Simulation summary

Cs3NbAl2C3 [P-62m], +4.5% shear strain between [1-100] and [11-20] | DFT (PBE) | mean distance to the closest neighbouring atom 2.521 Å | minimum first-shell coordination distance d_min of C 2.024 Å | longest center-to-vertex distance in the C coordination polyhedron 2.119 Å
FeNiSi4 [P4/mmm] | DFT (PBE) | total magnetic moment per atom 0.0 μB per atom
monoclinic SnSiO4 [P2_1/c], uniaxial strain ∥ [100]: +2% | PET-OMAD-S (machine-learned potential) | energy difference ΔE with respect to the unstrained lattice 2.827 meV/atom | uniaxial stress (tension positive) 4.486 GPa
CsCrOF3 [Pbam] | PBE+U | largest on-site spin moment 2.150 μ_B
tetragonal SnZnO2 [P4/nmm] | DFT-LDA | calculated smallest valence-to-conduction band gap at the same k-point 1.069 eV
Fe8Co7Ni [P4/mmm], at 3 GPa | DFT (PBE) | largest on-site spin moment 2.801 μ_B
Si2GeSn [P3m1], +1% uniaxial strain along [0001] | MACE-MPA-0 (machine-learned potential) | V/N 25 Å³ per atom
K3Na3Cu6As4 [Cm] | DFT (PBEsol) | E_form -0.2 eV per atom